compound, symmetry, system, experimental value, method, remark, result
NaWO2(AsO4), Pna21, -, -, "derived from HSE06, and from the study of self-trapping (r2SCAN, with the carrier's self-interaction removed)", -, calculated band gap minus the self-trapped hole level depth 2.53 eV
TlTbSe2(0001) surface, "R-3m, no. 166", -, -, "HSE06, as a correction to r2SCAN+rVV10", 4f levels left out, ionization energy (HSE06) 3.78 eV; depth of the HSE06 conduction band minimum below the vacuum level 2.04 eV
Sr2Zn3As2O2, I4/mmm, -, -, "the study of doping limits (r2SCAN, against HSE06's band edges)", -, n-type dopability limit below the conduction-band minimum (CBM) 0.40 eV; p-type doping limit above the VBM 0.05 eV
LaRhGe2, "Cmcm, no. 63", -, -, r²SCAN, -, V/N 20.7 Å³ per atom
Y3InN2, "P63/mmc, no. 194", -, -, LDA, -, G 69 GPa; elastic modulus (E) 172 GPa
Rb3NaRu2O8(11-20) surface, "P-3m1, no. 164", -, -, r²SCAN, -, ionisation energy 4.51 eV
wolframite-type NiMoO4, P2/c, -, -, r2SCAN+U, -, D_calc 5.70 g cm⁻³; decomposition energy (negative if stable) -65 meV per atom
Sc6IrO12, "R-3, no. 148", -, -, HSE06, -, calculated band gap 2.10 eV
Sr2Pd5Zn4(010) surface, "Fmmm, no. 69", -, -, r²SCAN, -, r2SCAN molecular adsorption energy of H2S -0.77 eV
Ca16Al24Cr3NbO64, "I-4, no. 82", -, -, r²SCAN, -, formation energy from the elements -3.13 eV/atom
MoP4 (molybdenum tetraphosphide), "C2/c, no. 15", -, -, r²SCAN, -, elongation of the equilibrium crystal shape 1.15; flatness of the equilibrium crystal shape 1.001; proportion of the equilibrium particle surface occupied by the dominant facet type 42 %; mean surface energy of the equilibrium morphology 1.11 J m-2; formation energy of a 5 nm nanoparticle -0.242 eV/atom; Wulff crystal sphericity 0.90
Ti3Co20B6, "Fm-3m, no. 225", -, "Ti3Co20B6 (phase not stated): saturation moment per atom 0.469 μB (4.2 K, at 1.8 T)", r²SCAN, -, magnetic moment per atom 0.81 μ_B/atom
Pb16Ti15RuO48, "I4mm, no. 107", -, -, r²SCAN, -, V/N 13.0 Å³ per atom
NiRu, P4/mmm, "(101) surface, no spin", -, r²SCAN, -, specific surface energy 2.24 J m-2
La3V2N6, "I4/mmm, no. 139", -, -, r²SCAN, -, D_calc 6.58 g cm⁻³; decomposition energy (negative if stable) -141 meV per atom; E_coh 6.06 eV/atom; total DOS at the Fermi energy 0.25 per eV per atom
ThCu4Ag, "F-43m, no. 216", -, -, r²SCAN, -, G 45 GPa; elastic modulus (E) 121 GPa